Simulation summary

Crystal & System & Theory & Remark & Result \\
\hline
bare TiN(100) & reaction [C6H5O]* + Ru(tmm)(CO)3 → [C6H5O]Ru(tmm)(CO)2* + CO (Ru(tmm)(CO)3 = tricarbonyl(trimethylenemethane)ruthenium) at a full inhibitor layer of phenol (bound by phenol → C6H5O* + ½ H2; 5.6 per nm²), 1.78 nm² cell, gas at 10 Pa & transition-state theory on optB88-vdW//r²SCAN+rVV10 & not checked against measurements; from a constrained structure, not a true saddle; other bonds change too; the final products' energy is unknown; with estimated vibrations & log₁₀ of the net reaction rate per surface site (s⁻¹) at 150 °C, side reactions ignored -137.4; log₁₀ of the net reaction rate per surface site (s⁻¹) at 250 °C, side reactions ignored -111.6; log₁₀ of the net reaction rate per surface site (s⁻¹) at 350 °C, side reactions ignored -94.0 \\
hydroxylated α-cristobalite SiO$_{2}$(101) (4.9 single silanols/nm²) & reaction O-H* + Hf(NEtMe)4 → O-Hf(NEtMe)3* + HNEtMe (Hf(NEtMe)4 = tetrakis(ethylmethylamido)hafnium), 1.63 nm² cell, gas at 10 Pa & transition-state theory on optB88-vdW//r²SCAN+rVV10 & not checked against measurements; an upper limit & activation energy from the local Arrhenius slope for gaseous product desorption at 250 °C 0.75 eV; decadic logarithm of the rate constant for release of the gaseous product from the surface in s⁻¹ at 250 °C 12.0 \\
amorphous HfO2 with 6.7 OH per nm² & reaction C3H4F3S* → C3H3F3 + S* + H* at a full inhibitor layer of CF3C2H4SH (bound by CF3C2H4SH + OH* → C3H4SF3* + H2O; 3.3 per nm²), 1.19 nm² cell & optB88-vdW//r²SCAN+rVV10 & r2SCAN+rVV10 missed its lab check on layers' densities and losses; one patch of a glass that a learned potential made & E$_{a}$ 1.86 eV; reaction energy to the adsorbed products 1.33 eV; overall reaction energy to the desorbed, non-interacting products 2.12 eV; product desorption energy 0.79 eV \\
bare Cu(100) surface & reaction MoCl5 → MoCl4* + Cl*, 1.01 nm² cell, gas at 10 Pa & transition-state theory on r²SCAN+rVV10 & this method missed its lab check on sticking probabilities; the product can fall back, so it assumes a further step that takes 1 s; the saddle may be that of another motion & log₁₀ of the net reaction rate per surface site (s⁻¹) at 150 °C, side reactions ignored 4.1; log₁₀ of the net reaction rate per surface site (s⁻¹) at 250 °C, side reactions ignored 3.9; log₁₀ of the net reaction rate per surface site (s⁻¹) at 350 °C, side reactions ignored 3.5; log₁₀ of the net reaction rate per surface site (s⁻¹) at 450 °C, side reactions ignored 3.1 \\
bare W(110) surface & reaction C11H26NSi* + H2O → C11H27NSi + OH* at a full inhibitor layer of (dimethylamino)dimethyl(octyl)silane (bound by SiMe2(nOct)(NMe2) → SiC11H26N* + CH3*; 1.3 per nm²), 1.48 nm² cell & RPBE//r²SCAN+rVV10 & r2SCAN+rVV10 missed its lab check on layers' densities and losses & ΔE$_{r}$ for non-interacting reactants going to non-interacting products -1.11 eV; annealed-surface reaction energy, separated reactants to separated products -1.09 eV \\
bare Ru(0001) surface & reaction Si(OH)(OtBu)3 → Si(OH)(OtBu)2* + OtBu* (Si(OH)(OtBu)3 = tris(tert-butoxy)(hydroxy)silane) at a full inhibitor layer of butanethiol (bound by BuSH → C4H9S* + ½ H2; 5.7 per nm²), less one molecule per cell,, 1.57 nm² cell, gas at 10 Pa & transition-state theory on rev-vdW-DF2//r²SCAN+rVV10 & not checked against measurements; from a constrained structure, not a true saddle; with estimated vibrations & log10 k$_{fwd}$ (k$_{fwd}$ in s⁻¹, adsorbed reactant) at 250 °C -59.2 \\
bare Mo(110) & reaction C11H19O2* + H2 → Hthd + H* at a full inhibitor layer of 2,2,6,6-tetramethyl-3,5-heptanedione (enol) (bound by Hthd → C11H19O2* + ½ H2; 1.3 per nm²), 1.54 nm² cell, gas at 10 Pa & transition-state theory on r²SCAN+rVV10 & this method missed its lab check on layers' densities and losses; a bond of the adsorbed molecule is much longer than in the gas; a higher saddle may lie on the way & log₁₀ of the net reaction rate per surface site (s⁻¹) at 150 °C, side reactions ignored -28.0; log₁₀ of the net reaction rate per surface site (s⁻¹) at 250 °C, side reactions ignored -20.7; log₁₀ of the net reaction rate per surface site (s⁻¹) at 350 °C, side reactions ignored -15.9; log₁₀ of the net reaction rate per surface site (s⁻¹) at 450 °C, side reactions ignored -12.4 \\
bare cubic TaN(100), distorted & trichloro(cyclopentadienyl)hafnium adsorbed, 1.54 nm² cell & transition-state theory on rev-vdW-DF2//r²SCAN+rVV10 & not checked against measurements; a structure isn't fully relaxed; its electronic state is in doubt; the ideal slab's distortion is peculiar to this cell & Arrhenius E$_{des}$ for intact molecular desorption at 250 °C 3.03 eV; log10(k$_{des}$/s⁻¹) for molecular desorption at 150 °C -16.7; log10(k$_{des}$/s⁻¹) for molecular desorption at 250 °C -9.8; log10(k$_{des}$/s⁻¹) for molecular desorption at 350 °C -5.1; log10(k$_{des}$/s⁻¹) for molecular desorption at 450 °C -1.7 \\